Computed values

## Y3PdAl5 (P-62m, no. 189)
DFT-r2SCAN results
mass density: 4.55 g cm⁻³
cohesive energy (E_coh): 4.53 eV atom⁻¹
density of states at the Fermi level: 0.29 per eV per atom